Calculated properties

When Ge₃Cl₂Br₄ [P3̄m1] (+3.6% (0001) biaxial strain) is calculated with r2SCAN+rVV10, the ε⊥ (normal to the (0001) plane) is -3.708 %.

We ran r²SCAN on PbGeSi [P3̄m1] (-2.4% (0001) biaxial strain) and found that its ε⊥ (normal to the (0001) plane) is 4.253 %.

When Fe5Si [P-62m] (+0.5% biaxial strain in the (0001) plane) is calculated with PBEsol, the ε⊥ (normal to the (0001) plane) is -0.343 %.

When D019 Fe3Ga [P63/mmc] (-1.5% biaxial strain in the (0001) plane) is calculated with PBEsol, the ε⊥ (normal to the (0001) plane) is 0.825 %.